First-principles data

Task: estimate the HSE06 result for TiSi2C3 (11-20) in P3m1 (film thickness 7.8 Å).
Answer: VBM depth below vacuum 5.01 eV

Q: What does r2SCAN give for a neutral Ni-on-In antisite (NiIn) (11-fold site) in Sc3Ni2In4 in P-6 (calculated in a cell of 27 atoms)?
A: The density of states within about 0.4 eV of the Fermi energy is 0.470 states/eV per atom.

Q: What does r2SCAN give for InGa5AsSb5 in P3m1?
A: The computed gap between the highest occupied and lowest unoccupied levels is 0.000 eV.

Task: estimate the HSE06 result for an O-on-F substitution (OF) (next to 1 Mg and 2 Mn) in MgMnF4 in P21/c (1 out of 24).
Answer: lattice parameter a 5.724 angstrom, lattice constant b 4.769 angstrom, unit-cell edge length c 5.674 angstrom, avg. dopant–NN distance (3 neighbors) 1.930 angstrom and per-atom volume change ΔV/V0 -1.250 %

Task: estimate the HSE06 result for the (10-10) surface of ZrAuIn in P-62m (18.7 Å film).
Answer: computed energy gap 0.00 eV

Task: estimate the vdW-DF2 result for Pd substituting for Ru in RuO2 in P42/mnm (1 in 8).
Answer: density of states within about 0.4 eV of the Fermi energy 0.584 states/eV per atom

Q: What does vdW-DF2 give for the (001) surface of Zr6N2O in Pnnm (9.7 Å film)?
A: The vacuum work function is 3.49 eV.

Task: estimate the PBEsol result for a Pt-on-Ag substitution (PtAg) in SrAgCrSe3 in P21/m (1 out of 4).
Answer: total spin magnetic moment of the cell 11.06 Bohr magnetons and highest spin magnetic moment among all atomic sites 2.898 Bohr magnetons

Task: estimate the PBEsol result for BaCaO2 (0 1 0) in Pnma (film thickness 9.2 Å).
Answer: electron affinity χ 1.01 eV

Q: What does HSE03 give for a (001)-oriented film of VPd (ca. 12 Å thick, outermost palladium exchanged for nickel)?
A: The density of states within about 0.2 eV of the Fermi energy is 1.048 states/eV per atom.

Q: What does rVV10 give for a P-on-S substitution (PS) (3-fold site) in Bi3S4 in R-3m (1 out of 16)?
A: The substitution energy is 0.65 eV.

Task: estimate the PET-MAD-S 1.6 (machine-learned potential) result for Sr8RhAu2 in C2/m (remark: without LO-TO splitting).
Answer: ω_max(Γ) 152 cm-1

Task: estimate the PBEsol result for a Zn-on-Ge substitution (ZnGe) in cristobalite-like germanium diselenide in I-42d (x_Zn = 6.25%).
Answer: lattice parameter a 5.635 angstrom, unit-cell edge length c 9.838 angstrom, avg. dopant–NN distance (4 neighbors) 2.424 angstrom and per-atom volume change ΔV/V0 -2.983 %

Task: estimate the HSE06+D3 result for a two-dimensional crystal of LaFAt2 in R3m (4L) (remark: doubtful: the result may have an error that comes from the set-up or the analysis).
Answer: VBM depth below vacuum 6.31 eV

Task: estimate the SCAN+rVV10 result for a La-on-Ti substitution (LaTi) in delta′-dititanium nitride (1 out of 20) (remark: doubtful: it includes the strain energy of another functional's geometry).
Answer: substitution energy 3.43 eV

Task: estimate the r2SCAN result for NbRh2Al (1 1 0) in P4/mmm (film thickness 8.1 Å).
Answer: density of states within about 0.2 eV of the Fermi energy 0.802 states/eV per atom